First-principles data

| Crystal | Case | Theory | Remark | Result |
|---|---|---|---|---|
| otherwise H-covered Si(001)-2×1 | band of the symmetric Ge-H stretch of GeH3 bonded to Ge (one mode per cell) at the reacting site before the step GeH3* → GeH* + H2(g) (at the two atoms of one dimer (Ge-GeH3 and Ge-H)), 2.4 nm² cell | r2SCAN+rVV10 | - | band position (harmonic approximation) 2125 cm⁻¹; ν$_{anh}$ (Morse estimate) 2048 cm⁻¹; harmonic wavenumber ν̃ of the deuterated analogue (D instead of H) 1506 cm⁻¹ |
| alpha-quartz silicon dioxide | substitutional boron impurity at the silicon site next to a substitutional sulfur impurity at the oxygen site, charge +2, C1 symmetry, local vibrational mode: the 2nd highest of 2, mainly a stretch of O-B | r²SCAN | its lab check passed, but had no case like this; may lie within the host's longitudinal optical band | harmonic wavenumber ν̃ 1277 cm⁻¹; harmonic LVM frequency for ¹⁰B instead of ¹¹B at the defect B site 1287 cm⁻¹ |